First-principles data

LiAgGa2Te4 (space group I-42m) by PET-OMAD-S+D3(BJ) (machine-learned potential) → bulk modulus B0 42 GPa
Nb4InAlC2 (space group P-6m2) by GGA-PBEsol → bulk modulus B0 180 GPa
Ti2GeSi (space group Amm2) by PET-OMat-S (machine-learned potential) → bulk modulus B0 99 GPa
Na2Al2PoTe3 (space group Fmm2) by GGA-PBEsol → bulk modulus B0 25 GPa
WPt2Cu (space group P4/mmm) by EAM (force field) → bulk modulus B0 188 GPa
SrSn4 (space group I4/mmm) by GGA-PBEsol → bulk modulus B0 43 GPa
LaYCu2O2Te2 (space group P4mm) by GGA-PBEsol → bulk modulus B0 79 GPa
antiperovskite La3InO by r²SCAN → bulk modulus B0 70 GPa